Formula & Symmetry & Functional & Remark & Result \\
\hline
ilmenite-type ZnGeO₃ & - & PET-OMAD-S (machine-learned potential) & - & bulk modulus K 180 GPa \\
Cs₂GeF₄Br₂ & I4/mmm, tetragonal & HSE12s & - & shear modulus (VRH average) 4.20 GPa; isotropic Young's modulus in the Voigt–Reuss–Hill (VRH) scheme 11.30 GPa; single-crystal elastic constant C11 26.57 GPa; single-crystal elastic constant C12 7.67 GPa; single-crystal elastic constant C13 7.55 GPa; single-crystal elastic constant C33 15.07 GPa \\
Tl7Sn3 & C2/m & SevenNet-0 (machine-learned potential) & doubtful: it relaxed to a cell whose proportions differ from the given one's by over 8% & minimum optical phonon frequency ω_min at the Γ point (imaginary modes negative) 16.50 cm-1 \\
stannite Cu2MnSnS4 & I-42m & GGA-PBEsol & - & volume 19.6 Å³/atom \\